Computed values

According to DFT (PBEsol), Ni4N (Pm-3m) (+2.4% biaxial strain in the (001) plane) has an average volume per atom of 10.2 Å3/atom.
According to B3PW91, orthorhombic perovskite BaTiO3 has a computed band-gap energy of 4.03 eV. As measured, BaTiO3 (tetragonal, P4mm) has a band gap of 3.2 eV.
According to DFT (PBEsol), NbPdGe (No. 189) has an enthalpy of formation of -0.52 eV per atom.
At the MACE-MPA-0 (machine-learned potential) level, GdCuO2 (No. 194) (biaxial ε∥ = -2%, (0001) plane) shows an energy difference ΔE with respect to the unstrained lattice of 7.253 meV per atom and a half-trace of the in-plane stress tensor (compression negative) of -3.594 GPa.